According to r2SCAN, Mg3BeSe4 (P-43m, no. 215) has a ΔEf of -1.29 eV/atom.
According to r2SCAN, V3MoSi2 (Cmmm, no. 65) has a ΔEf of -0.36 eV/atom.
At the r2SCAN level, BaAuAs (P-6m2, no. 187) shows a ΔEf of -1.08 eV/atom.
At the r2SCAN level, HfSiGe2O8 (Cmmm) shows a ΔEf of -2.47 eV/atom.